Simulation summary

Crystal, Space group, System, Functional, Remark, Energy relative to the Pm order with 75% unlike pairs [meV/atom]
Ga₃Al₅Co₆, "Pm, No. 6", Pm order with 58% unlike pairs, LDA, doubtful: it includes the strain energy of another functional's geometry, 2.925
NiCoHf₂Si₂Ge₂, "Pm, No. 6", Pm order with 50% unlike pairs, HSE06, doubtful: it includes the strain energy of another functional's geometry, 3.238